First-principles data

## (11-20)-oriented Cd1 K2 P2 Rb2 surface [R-3m], slab thickness = 11.6 Å
HSE06 hybrid DFT results
average nearest-neighbor distance ⟨dNN⟩: 2.890 Å
film thickness measured between the outermost atomic centers: 9.255 Å
shortest interatomic contact: 2.396 Å

## TiPd7 [I4/mmm], (100) surface, 7.7 Å film
r2SCAN meta-GGA results
average nearest-neighbor distance ⟨dNN⟩: 2.632 Å
film thickness measured between the outermost atomic centers: 5.989 Å
shortest interatomic contact: 2.520 Å

## (10-10)-oriented Ni1 Pt5 surface [P-62m], slab thickness = 4.1 Å
GGA-PBEsol results
average nearest-neighbor distance ⟨dNN⟩: 2.563 Å
film thickness measured between the outermost atomic centers: 2.565 Å
shortest interatomic contact: 2.517 Å

## (010)-oriented Ge1 Ir1 Ti1 surface [Pnma], slab thickness = 7.9 Å
r2SCAN meta-GGA results
average nearest-neighbor distance ⟨dNN⟩: 2.463 Å
film thickness measured between the outermost atomic centers: 7.013 Å
shortest interatomic contact: 2.409 Å

## Sc5Ag4Al [P4/mmm], (110) surface, 9.6 Å film
r2SCAN meta-GGA results
average nearest-neighbor distance ⟨dNN⟩: 2.858 Å
film thickness measured between the outermost atomic centers: 7.362 Å
shortest interatomic contact: 2.789 Å

## Y2Se3 [Fddd], (001) surface, 18.1 Å film
HSE06 hybrid DFT results
average nearest-neighbor distance ⟨dNN⟩: 2.803 Å
film thickness measured between the outermost atomic centers: 16.29 Å
shortest interatomic contact: 2.721 Å

## (11-20)-oriented Cd2 Se3 Te1 Zn2 surface [R3m], slab thickness = 10.5 Å
HSE06 hybrid DFT results
average nearest-neighbor distance ⟨dNN⟩: 2.528 Å
film thickness measured between the outermost atomic centers: 9.076 Å
shortest interatomic contact: 2.396 Å

## germanium monoxide [Imm2], atomically thin sheet, 2-layer-thick film
r2SCAN+rVV10 results
average nearest-neighbor distance ⟨dNN⟩: 1.933 Å
thickness between the outermost atoms: 8.830 Å
mean interlayer distance: 6.515 Å

## (11-20)-oriented S1 Te1 Zn2 surface [R3m], slab thickness = 6.1 Å
r2SCAN meta-GGA results
average nearest-neighbor distance ⟨dNN⟩: 2.362 Å
film thickness measured between the outermost atomic centers: 4.711 Å
shortest interatomic contact: 2.253 Å

## Ba2La4Sb3O2 [I4/mmm], (101) surface, 9.7 Å film
r2SCAN meta-GGA results
average nearest-neighbor distance ⟨dNN⟩: 2.739 Å
film thickness measured between the outermost atomic centers: 8.767 Å
shortest interatomic contact: 2.354 Å

## ScRu2Bi [Fm-3m], (110) surface, 9.1 Å film
r2SCAN meta-GGA results
average nearest-neighbor distance ⟨dNN⟩: 2.702 Å
film thickness measured between the outermost atomic centers: 7.238 Å
shortest interatomic contact: 2.626 Å

## bismuth tellurochloride [P63mc], atomically thin sheet, 3-layer-thick film
r2SCAN+D3(BJ) results
average nearest-neighbor distance ⟨dNN⟩: 2.968 Å
thickness between the outermost atoms: 16.03 Å
mean interlayer distance: 6.335 Å

## Br4 Cr1 Li1 [P2/m], atomically thin sheet, 2-layer-thick film
r2SCAN+rVV10 results
average nearest-neighbor distance ⟨dNN⟩: 2.530 Å
thickness between the outermost atoms: 8.975 Å
mean interlayer distance: 6.082 Å

## (100)-oriented Al2 V5 surface [C2/m], slab thickness = 9.1 Å
r2SCAN meta-GGA results
average nearest-neighbor distance ⟨dNN⟩: 2.507 Å
film thickness measured between the outermost atomic centers: 7.865 Å
shortest interatomic contact: 2.427 Å

## avogadrite (potassium tetrafluoroborate) [Pnma], (100) surface plane, slab thickness = 4.3 Å
HSE06 hybrid DFT results
average nearest-neighbor distance ⟨dNN⟩: 1.616 Å
film thickness measured between the outermost atomic centers: 3.647 Å
shortest interatomic contact: 1.385 Å

## (001)-oriented I1 O4 Rb1 surface [I41/a], slab thickness = 12.9 Å
HSE06 hybrid DFT results
average nearest-neighbor distance ⟨dNN⟩: 1.962 Å
film thickness measured between the outermost atomic centers: 11.76 Å
shortest interatomic contact: 1.757 Å